First-principles data

diffusion of the pair of substitutional Nb and a vacancy on Ni sites along the Σ5 (310)[001] symmetric tilt grain boundary in CsCl-type NiAl by r2SCAN (remark: not checked against measurements) → segregation energy from the same defect in bulk NiAl (negative if bound) -2.37 eV
diffusion of the pair of substitutional S and a vacancy on Ni sites along the coincidence interface of NiAl(110) with Ta-terminated WC-type TaN(0001), 13:20 heterointerface supercell, azimuthal angle 16.1°, misfit strain of 1.5% and -0.6% accommodated in TaN by r2SCAN (remark: this method missed its lab check; an idealized interface) → segregation energy from the same defect in bulk NiAl (negative if bound) -2.61 eV